{"formula": "m-HfO2", "case": "complex formed by the Li interstitial and a Ca atom occupying a Hf lattice site (Li_i–Ca_Hf), charge 0, spin 1/2, about C1 symmetry", "xc": "PBEsol on HSE06 geometries", "remark": "this charge is never the stable one", "net spin on all the Ca atoms [electrons]": 0.01, "net spin on all the Hf atoms [electrons]": -0.03, "net spin on all the Li atoms [electrons]": 0.00, "net spin on all the O atoms [electrons]": 1.02}